Simulation summary

Crystal	Space group	System	Functional	Remark	Formation energy with Fermi level in mid gap [eV]	Most stable charge with Fermi level in mid gap [e]
MgZn3Se4	P-43m	Bi substituting for Mg (Bi_Mg), ordered alloy, chemical potentials referenced to the elemental phases	r2SCAN with HSE06 band edges	not checked against measurements	3.29	1